Computed values

formula & case & theory & remark & result \\
\hline
NF3 adsorbed on amorphous SiO2 with 4.1 OH per nm² & coverage 0.69 per nm², intact & RPBE-D3//r²SCAN+rVV10 & the same calculation in r2SCAN+rVV10 missed its lab check; one small patch, and a learned potential made the glass; the surface is metastable, as it has a lower form; at best metastable, as a reacted form is lower in r2SCAN+rVV10 & adsorption energy E$_{ads}$ (negative = exothermic) -0.13 eV \\
cyclo[C(CH3)CH2CH2CHCHCH] adsorbed on Mo(110) & - & r²SCAN+rVV10//rev-vdW-DF2 & the same calculation in rev-vdW-DF2 missed its lab check & E$_{ads}$ (negative if bound) -2.94 eV; formation energy w.r.t. CH$_{4}$(g) + H$_{2}$(g) 4.97 eV \\
AlCl3 adsorbed on fluorinated monoclinic HfO2(001), with 7.6 bridging F per nm² & coverage 0.95 per nm², intact & RPA+rSE@PBEsol//r²SCAN+rVV10 & not checked against measurements; one of several forms of this termination; counts from the monomer, though the vapour can be largely dimers; the surface is metastable, as it has a lower form & adsorption energy E$_{ads}$ (negative = exothermic) -2.36 eV \\
WCl$_{6}$ adsorbate on a fluorinated α-Al$_{2}$O$_{3}$(0001) slab, 15.3 bridging F atoms/nm² & 0.73 intact molecules per nm² & RPBE-D3//r²SCAN+rVV10 & not checked against measurements & adsorption energy E$_{ads}$ (negative = exothermic) -0.40 eV \\
ZrCp(NMe2)3 adsorbed on Si(100)-(2×1), with one OH and one H on each dimer, and every OH on the same side of the row & 0.85 intact molecules per nm² & rev-vdW-DF2//r²SCAN+rVV10 & not checked against measurements; at best metastable, as a reacted form is lower in r2SCAN+rVV10 & adsorption energy E$_{ads}$ (negative = exothermic) -1.00 eV \\
SiHCl$_{3}$ adsorbed on the Ru(0001) surface & - & r²SCAN+rVV10//rev-vdW-DF2 & the same calculation in rev-vdW-DF2 missed its lab check; some starts fell apart, so it may be short-lived & E$_{ads}$ (negative if bound) -0.82 eV; formation energy E$_{f}$ with respect to gaseous HCl, SiH$_{4}$ and H$_{2}$ -3.36 eV \\